Task: estimate the r2SCAN result for NiCo3Ru2 [P3m1, No. 156].
Answer: net magnetic moment 1.00 μB/atom

Q: What does HSE06 give for the (100) surface of Hg2SnSiAs4 [I-4] (6.0 Å film) (remark: doubtful: it includes the strain energy of another functional's geometry)?
A: The surface energy is 0.43 J/m2.

Task: estimate the PBEsol result for a Co-on-Ni substitution (CoNi) in Ni2PdS4 [I41/amd, No. 141] (substitution level 1/8).
Answer: substitution energy -0.52 eV

Task: estimate the PBEsol result for a neutral Fe vacancy (VFe) in Ni4Co2FeMn [P4mm, No. 99] (32-atom host supercell, chemical potentials taken from the elemental phases).
Answer: formation energy 2.24 eV